Computed values

Compound	Space group	System	Method	Remark	Ge 2p ΔBE (initial state, defective minus perfect crystal, 3-atom average at 2.6 Å from the defect center) [eV]	Ge 2p ΔBE (initial state, defective minus perfect crystal, 3-atom average at 3.4 Å from the defect center) [eV]	Ge 2p ΔBE (initial state, defective minus perfect crystal, 5-atom average at 3.9 Å from the defect center) [eV]	Ge 2p ΔBE (initial state, defective minus perfect crystal, 3-atom average at 4.7 Å from the defect center) [eV]	Ge 2p ΔBE (initial state, defective minus perfect crystal, 2-atom average at 4.9 Å from the defect center) [eV]	Ge 2p ΔBE (initial state, defective minus perfect crystal, 3-atom average at 5.4 Å from the defect center) [eV]
diamond-cubic Ge	Fd-3m	As on Ge's site next to C on Ge's site, at the measured lattice, charge -1	DFT-r2SCAN	such values missed their lab check; one k-point can split like atoms by about 0.3 eV	-0.19	-0.09	-0.12	-0.38	-0.23	-0.25